Simulation summary

- cubic Cd2PPt3 (space group #213): DFT-r2SCAN mean atomic volume 16.4 Å³ per atom
- tetragonal PtTaW8 (space group #129): DFT-r2SCAN mean atomic volume 16.1 Å³ per atom
- Ca2Sn3GeP4 (space group C2/m): DFT-r2SCAN mean atomic volume 23.8 Å³ per atom
- monoclinic B4Ti (space group #12): DFT-r2SCAN mean atomic volume 7.9 Å³ per atom